DFT results

Within optB86b-vdW, Zr2As (P4/nmm) is found to have an enthalpy of formation of -0.91 eV/atom.